Crystal  Symmetry  Functional  Theoretical direct band gap [eV]
delafossite AlCuO2  R-3m  RPBE  2.643